Calculated properties

HSE06 (relaxed in HSE06) run on H interstitial in low-density amorphous InGaZnO4 (4.75 g/cm³), 168-atom sample no. 3, Fermi level at the conduction band minimum, against ½H2 (remark: a learned potential made the glass; the activation energy is too high, to judge by measurements) finished: lowest formation energy plus long-range migration barrier (charge +1) = 0.52 eV